Calculated properties

r2SCAN meta-GGA run on Rh (elemental rhodium) (Fm-3m, No. 225), substitutional Co on the Rh site at the maximum of the generalized stacking fault energy (GSFE) curve for 1/6[11-2] slip on the (111) plane (remark: not checked against measurements) finished: segregation energy at the site closest to the fault plane (negative = bound) = -0.060 eV, change in fault energy per 1% of sites, estimated for a dilute random solid solution = -5.0 mJ/m²
rev-vdW-DF2 run on reaction CO* → C* + O* on Si-terminated MnP-type RhSi(011) (axes b < a < c) (remark: not checked against measurements) finished: reaction energy with each species adsorbed separately = 1.58 eV
harmonic transition-state theory on r²SCAN+rVV10//rev-vdW-DF2 run on dissociation of C2H4* into CH2CH* and H* on the Si-terminated TiSi(210) surface (lattice parameters b < c < a) (remark: the same calculation in rev-vdW-DF2 missed its lab check on barriers) finished: log10 of the forward rate constant in s⁻¹ at 200 °C = 4.6, log10 of the forward rate constant in s⁻¹ at 300 °C = 6.1, log10 of the forward rate constant in s⁻¹ at 400 °C = 7.1, log10 of the reverse reaction rate per site in s⁻¹ at unit coverages and 300 °C = 4.1, log10 of the reactive sticking probability at 300 °C = -3.3
a collision-limit estimate on ωB97M(2)//PBE0-D3(BJ) run on the gas-phase reaction Mo(OEt)6 → Mo(OEt)5 + OEt (remark: not checked against measurements) finished: log10 of the upper-bound first-order rate constant (s⁻¹) in the high-pressure limit at 200 °C = -4.7, log10 of the upper-bound first-order rate constant (s⁻¹) in the high-pressure limit at 300 °C = -0.2, log10 of the upper-bound first-order rate constant (s⁻¹) in the high-pressure limit at 400 °C = 3.0
r2SCAN meta-GGA run on amorphous gallium zinc oxide (Ga:Zn = 5:1 in atomic ratio) with interstitial fluorine, fluorine incorporated as fluoride, bridging two gallium atoms at 1.96 and 2.06 Å, defect charge -1 (remark: a learned potential made the glass) finished: highest harmonic wavenumber of the defect with the host atoms frozen = 387 cm⁻¹, Bader charge of that F = -0.80 e
HSE06 on r²SCAN geometries run on amorphous In-Ga-Zn-O (In:Ga:Zn = 1:1:2), H atom (neighbours Ga at 1.69 Å (which has 3 O), Zn at 1.85 Å (3 O), Zn at 1.92 Å (3 O); nearest O at 2.55 and 2.73 Å) at an O vacancy holding one H (charge 0; as H on metal; the missing O was bonded to 1 Ga and 3 Zn; nearest metals Zn at 1.8 Å, Ga at 1.8 Å, Zn at 2.9 Å, Zn at 3.4 Å and Zn at 3.4 Å) (remark: not checked against measurements; a learned potential made the glass; this form is never the stable one in HSE06) finished: Fermi contact term of the ¹H hyperfine interaction = 3.2 MHz, ¹H hyperfine interaction along the principal axis of weakest coupling = 1.9 MHz, middle eigenvalue of the ¹H hyperfine matrix (ordered by magnitude) = 2.2 MHz, largest-magnitude principal value of the ¹H hyperfine tensor = 5.5 MHz
HISS run on O vacancy with added NH near the a-HfO2/a-In2O3 interface, z = 0.0 Å into amorphous HfO2, with z = 0 at interface 1 (remark: one site in one model; a metastable level in HSE06; the same calculation in HSE06 missed its lab check) finished: thermodynamic charge-state transition energy (+1/0) measured from the valence band top of amorphous In2O3 = 1.28 eV
optB88-vdW//rev-vdW-DF2 run on the reaction MoO2Cl2* → MoOCl2* + O* on Si-terminated tetragonal MoSi2(112) precovered with 4.8 Cl per nm², 1.24 nm² cell (remark: the same calculation in rev-vdW-DF2 missed its lab check on clean surfaces' barriers; the saddle has no imaginary mode on a rigid slab; the surface itself rearranges; the layer rearranges into a higher form than its reference, and a lower one may exist) finished: Ea,app (from the gas-phase reactant) = -1.86 eV, coverage-induced shift of the transition-state energy from its clean-surface value, both relative to the gas phase = 0.69 eV
r2SCAN meta-GGA run on amorphous In-Ga-Zn-O (In:Ga:Zn = 2:1:1), Zn atom (bonded to 5 O; 2.65 Å from the defect) at an O vacancy holding one H (charge -1; as H on metal; the missing O was bonded to 2 In and 1 Ga; nearest metals In at 1.9 Å, Ga at 2.1 Å, In at 2.3 Å, Zn at 2.7 Å and Zn at 3.2 Å) (remark: not checked against measurements; a learned potential made the glass; it may ionize in a larger cell; metals trap two of the electrons, and in HSE06 such forms are almost never as stable as charge +1; without the cell's charged background, about 0.2 eV higher per unit of positive charge; with the core hole its sign may differ) finished: Zn 1s binding energy shift in the initial-state approximation, relative to the Zn mean in the pristine film = 0.15 eV, initial-state Zn 1s core-level binding energy shift relative to the same atom in the defect-free structure = -0.01 eV
PBE0-D3(BJ)/SMD//B3LYP-D4 run on the aqueous cleavage of the Si-O bond of Si(C2H5)(OH)2-OSiH3 (a cluster model of a low-k film or a silane's monolayer) by H3PO4, 3 further explicit waters, etchant at 1 mol/L, associative path (remark: this method missed its lab check; the change with temperature is unreliable) finished: log10(k_Eyring/s⁻¹) per bond at 80 °C with 1 mol/L etchant = -0.3, log10(k_Eyring/s⁻¹) per bond at 160 °C with 1 mol/L etchant = 0.2
rev-vdW-DF2 run on atomic C adsorbed on Al/Ni-terminated NiAl(110) precovered with 8.5 CO per nm², 0.94 nm² cell (remark: this method missed its lab check on clean surfaces; the surface itself rearranges) finished: formation energy referenced to gas-phase CH4 and H2 = 3.24 eV, change in E_ads with respect to the pristine surface (positive = less strongly bound) = 1.23 eV
r2SCAN meta-GGA run on polar orthorhombic (Pca21) ZrO2 with Ca on 3.12% of the cation sites and compensating vacancies on 1.56% of the O sites, (001) film at -3% biaxial strain, one quasi-random Zr31CaO63 cell, single domain, axis 1 the long one and 3 along the polarization as counted from fluorite (remark: not checked against measurements; functionals disagree widely) finished: e33 = -0.25 C/m²
ωB97M-V//ωB97X-D3(BJ) run on gas-phase dissociation AlH2Ph⁺ → AlH2⁺ + Ph (remark: not checked against measurements) finished: energy of dissociation at 0 K = 2.10 eV
DD-PBE0 on HSE06 geometries run on bixbyite In2O3 (Ia-3), Si on In's site next to interstitial O, charge 0, spin 1/2, on the In site with 6 O at a mean 2.19 Å, about C1 symmetry, nucleus: In with 6 O at 2.09 to 2.29 Å, 2.25 Å from the atom with the most spin (remark: this charge is never the stable one; the isotropic part lacks core polarization) finished: A_iso(¹¹⁵In) = -71.4 MHz, anisotropic ¹¹⁵In hyperfine interaction constant b (A∥ = a + 2b) = -2.34 MHz
r2SCAN meta-GGA run on GaP (gallium monophosphide), point defect Cu_i, in the q = +1 charge state finished: radial distance R of the 4 nearest P atoms from Cu = 2.40 angstrom, force constant k of the Cu–P stretch (4 nearest P atoms) = 2.3 eV/Å², radial distance R of the 6 nearest Ga atoms from Cu = 2.80 angstrom, force constant k of the Cu–Ga stretch (6 nearest Ga atoms) = 1.0 eV/Å²
r²SCAN+rVV10 run on polar o-Hf0.5Zr0.5O2 with 12.5% of the cations replaced by Gd and 3.12% of the O sites left vacant as compensation, (111) growth plane, -2% biaxial strain, disorder represented by a single quasi-random Hf14Zr14Gd4O62 supercell finished: mean Bader charge on Gd atoms = 2.20 e, mean Bader charge on Hf atoms = 2.72 e, mean Bader charge on Zr atoms = 2.68 e, mean Bader charge on O atoms = -1.36 e
r2SCAN meta-GGA run on amorphous In-Ga-Zn-O (In:Ga:Zn = 4:2:3), In atom (bonded to 6 O; 2.75 Å from the defect) at interstitial H (charge +1; as a hydroxyl; nearest metals Zn at 2.2 Å, Zn at 2.6 Å, In at 2.6 Å, In at 2.7 Å and In at 2.8 Å) (remark: not checked against measurements; a learned potential made the glass; without the cell's charged background, about 0.2 eV higher per unit of positive charge; with the core hole its sign may differ) finished: In 1s binding energy shift in the initial-state approximation, relative to the In mean in the pristine film = 0.08 eV, initial-state In 1s core-level binding energy shift relative to the same atom in the defect-free structure = 0.32 eV
r²SCAN+rVV10 run on short-circuited TiN(111)/HfO2(001)/TiN(111) capacitor with a polar Pca2_1 film and Ti-terminated electrodes, film: 8 cation layers, electrodes: rock-salt TiN strained to film, model: abrupt and single-domain, P reference: cubic fluorite, layer numbering: from the interface P points away from (remark: not checked against measurements) finished: cation–anion polar displacement along the film normal in cation plane 2 = 0.28 angstrom, cation–anion polar displacement along the film normal in cation plane 3 = 0.29 angstrom, cation–anion polar displacement along the film normal in cation plane 4 = 0.29 angstrom, cation–anion polar displacement along the film normal in cation plane 5 = 0.29 angstrom, cation–anion polar displacement along the film normal in cation plane 6 = 0.29 angstrom, cation–anion polar displacement along the film normal in cation plane 7 = 0.29 angstrom
PBE0-D3(BJ)//ωB97X-D3(BJ) run on gas-phase dissociative ionization e⁻ + Hf(NMe2)3(NEtMe) → Hf(NMe2)3⁺ + NEtMe + 2 e⁻ (remark: not checked against measurements) finished: thermochemical onset at 0 K = 9.19 eV
PBE0-D3(BJ)//ωB97X-D3(BJ) run on PH + Br⁻ channel of DEA to gaseous PHBr (remark: not checked against measurements) finished: thermochemical onset at 0 K = -0.44 eV
r²SCAN+rVV10 run on wz-AlN:Mg,Sn with 25% Mg and 25% Sn as percentages of all cation sites, zero external stress, random alloy modelled by one Al24Mg12Sn12N48 SQS finished: κ⊥ (static, perpendicular to c, fixed strain) = 9.15, static dielectric constant parallel to c at constant strain, ε∥^S = 10.80
DFT-LDA run on polar orthorhombic (Pca21) HfO2 with La on 3.12% of the cation sites and F on 1.56% of the anion sites, zero external stress, random alloy modelled by one Hf31LaO63F SQS (remark: not checked against measurements) finished: polycrystalline bulk modulus in the Hill approximation = 232 GPa, shear modulus G (VRH) = 115 GPa
DFT (PBEsol) run on 4H-carborundum, migration of the Ru interstitial, path: the lowest for long-range travel within one plane, charge +2 (remark: not checked against measurements) finished: migration energy ΔEm = 3.23 eV
ωB97M(2)//PBE0-D3(BJ) run on gas-phase reaction AlH2(NH2) → AlH2 + NH2 (remark: not checked against measurements) finished: reaction enthalpy for bond cleavage at 298 K = 463.4 kJ/mol